First-principles data

formula  symmetry  theory  result
Nb5B3C  Cmcm  DFT-PBEsol  mean linear thermal expansion at 300 K in the full quasi-harmonic approximation by PBEsol 5.0 10⁻⁶/K; share of the other modes' expansion at 300 K that stiffening modes cancel, by PBEsol 0.0 %
β-molybdenum monoboride  -  PBEsol, fully quasi-harmonic  mean linear thermal expansion at 300 K in the full quasi-harmonic approximation by PBEsol 5.6 10⁻⁶/K
H3PdSr  Pm-3m, cubic  PBEsol, fully quasi-harmonic  mean linear thermal expansion at 300 K in the full quasi-harmonic approximation by PBEsol 15.9 10⁻⁶/K
hexagonal Laves phase Ir2Mg  -  DFT-PBEsol  mean linear thermal expansion at 300 K in the full quasi-harmonic approximation by PBEsol 7.4 10⁻⁶/K; share of the other modes' expansion at 300 K that stiffening modes cancel, by PBEsol 5 %
Be4B (tetraberyllium boride)  P4/nmm, tetragonal  PBEsol, fully quasi-harmonic  mean linear thermal expansion at 300 K in the full quasi-harmonic approximation by PBEsol 10.0 10⁻⁶/K
AlHoLiPr  F-43m, cubic  PBEsol, fully quasi-harmonic  mean linear thermal expansion at 300 K in the full quasi-harmonic approximation by PBEsol 11.9 10⁻⁶/K
AlSiSr  P-6m2, hexagonal  DFT-PBEsol  mean linear thermal expansion at 300 K in the full quasi-harmonic approximation by PBEsol 15.0 10⁻⁶/K; share of the other modes' expansion at 300 K that stiffening modes cancel, by PBEsol 0.0 %
LiMoZn6  Fm-3m, cubic  DFT-PBEsol  mean linear thermal expansion at 300 K in the full quasi-harmonic approximation by PBEsol 14.7 10⁻⁶/K; share of the other modes' expansion at 300 K that stiffening modes cancel, by PBEsol 0.0 %; mismatch with 21 × 10⁻⁶/K of the mean linear thermal expansion at 300 K by PBEsol 7.3 10⁻⁶/K
CuGe2P2  I4_1/amd, tetragonal  DFT-PBEsol  mean linear thermal expansion at 300 K in the full quasi-harmonic approximation by PBEsol 5.5 10⁻⁶/K; share of the other modes' expansion at 300 K that stiffening modes cancel, by PBEsol 27 %
Au4BaSn12  Im-3, cubic  DFT-PBEsol  mean linear thermal expansion at 300 K in the full quasi-harmonic approximation by PBEsol 13.6 10⁻⁶/K; share of the other modes' expansion at 300 K that stiffening modes cancel, by PBEsol 1 %
Al3Hf2  Fdd2, orthorhombic  DFT-PBEsol  mean linear thermal expansion at 300 K in the full quasi-harmonic approximation by PBEsol 9.4 10⁻⁶/K; share of the other modes' expansion at 300 K that stiffening modes cancel, by PBEsol 0.0 %
Co3OsSb12  R-3  DFT-PBEsol  mean linear thermal expansion at 300 K in the full quasi-harmonic approximation by PBEsol 8.5 10⁻⁶/K; share of the other modes' expansion at 300 K that stiffening modes cancel, by PBEsol 3 %
LiSn  P2/m, monoclinic  DFT-PBEsol  mean linear thermal expansion at 300 K in the full quasi-harmonic approximation by PBEsol 27.8 10⁻⁶/K; share of the other modes' expansion at 300 K that stiffening modes cancel, by PBEsol 0.0 %; product of the bulk modulus at 0 K and the squared mean linear expansion at 300 K by PBEsol 22.3 J/(m³ K²)
Pd3Pb2S2  I213  DFT-PBEsol  mean linear thermal expansion at 300 K in the full quasi-harmonic approximation by PBEsol 17.3 10⁻⁶/K; share of the other modes' expansion at 300 K that stiffening modes cancel, by PBEsol 0.0 %
Nb3Te4  P6_3/m, hexagonal  DFT-PBEsol  mean linear thermal expansion at 300 K in the full quasi-harmonic approximation by PBEsol 9.1 10⁻⁶/K; share of the other modes' expansion at 300 K that stiffening modes cancel, by PBEsol 0.0 %
OZr3  R-3c, rhombohedral  PBEsol, fully quasi-harmonic  mean linear thermal expansion at 300 K in the full quasi-harmonic approximation by PBEsol 6.8 10⁻⁶/K
MoH2 (molybdenum dihydride)  P6_3mc, hexagonal  PBEsol, fully quasi-harmonic  mean linear thermal expansion at 300 K in the full quasi-harmonic approximation by PBEsol 5.5 10⁻⁶/K
CuGeSc  P-62m, hexagonal  DFT-PBEsol  mean linear thermal expansion at 300 K in the full quasi-harmonic approximation by PBEsol 13.1 10⁻⁶/K; share of the other modes' expansion at 300 K that stiffening modes cancel, by PBEsol 0.0 %
TbNbO4  C2/c  DFT-PBEsol  mean linear thermal expansion at 300 K in the full quasi-harmonic approximation by PBEsol 9.5 10⁻⁶/K; share of the positive part of the expansion at 300 K that modes with a negative Grüneisen parameter cancel, by PBEsol 0.0 %
C4PrW4  I4/m, tetragonal  DFT-PBEsol  mean linear thermal expansion at 300 K in the full quasi-harmonic approximation by PBEsol 4.3 10⁻⁶/K; share of the other modes' expansion at 300 K that stiffening modes cancel, by PBEsol 0.0 %; absolute value of the mean linear thermal expansion at 300 K by PBEsol 4.2 10⁻⁶/K
B2BeC2  P6_3/mmc, hexagonal  DFT-PBEsol  mean linear thermal expansion at 300 K in the full quasi-harmonic approximation by PBEsol 3.6 10⁻⁶/K; share of the other modes' expansion at 300 K that stiffening modes cancel, by PBEsol 2 %
C3Tb2W2  C2/m, monoclinic  DFT-PBEsol  mean linear thermal expansion at 300 K in the full quasi-harmonic approximation by PBEsol 5.5 10⁻⁶/K; share of the other modes' expansion at 300 K that stiffening modes cancel, by PBEsol 0.0 %; absolute value of the mean linear thermal expansion at 300 K by PBEsol 5.4 10⁻⁶/K
LiMoN2  R3m  DFT-PBEsol  mean linear thermal expansion at 300 K in the full quasi-harmonic approximation by PBEsol 14.7 10⁻⁶/K; share of the other modes' expansion at 300 K that stiffening modes cancel, by PBEsol 0.0 %
rock-salt LaAs  Fm-3m  DFT-PBEsol  mean linear thermal expansion at 300 K in the full quasi-harmonic approximation by PBEsol 10.0 10⁻⁶/K; share of the positive part of the expansion at 300 K that modes with a negative Grüneisen parameter cancel, by PBEsol 1 %